Calculated properties

RPBE predicts that a manganese adatom on nickel (100) has a distance to the closest Ni atom at the energetically most favorable site of 2.47 Å, a Δz from the clean surface's topmost atom, at the most stable binding site of 1.72 Å, a QTAIM (Bader) charge at the minimum-energy site of 0.49 e and an absolute Hirshfeld spin moment of the adatom at its most stable site of 4.24 μB.